DFT results

At the r2SCAN molecular dynamics level, the recoil ejection of Al from the surface of clean Al(100) (kick along the outward normal to the Al atom, which has 8 Al-Al bonds to the surface and is outermost, 1.27 nm² cell at 0 K) (remark: not checked against measurements) shows an outward kinetic energy of the emitted aluminum atom far from the surface, estimated for a recoil of 4.473 eV of 0.15 eV and an outward kinetic energy of the emitted aluminum atom far from the surface, estimated for a recoil of 6.179 eV of 1.89 eV.
According to r2SCAN molecular dynamics, the recoil ejection of Al from the surface of bare α-Al2O3(0001) (kick along the outward normal to the Al atom, which has 3 Al-O bonds to the surface and is outermost, 1.37 nm² cell at 0 K) (remark: not checked against measurements) has an outward kinetic energy of the emitted aluminum atom far from the surface, estimated for a recoil of 16.96 eV of 0.05 eV, an outward kinetic energy of the emitted aluminum atom far from the surface, estimated for a recoil of 17.89 eV of 0.97 eV and an outward kinetic energy of the emitted aluminum atom far from the surface, estimated for a recoil of 20.41 eV of 3.69 eV.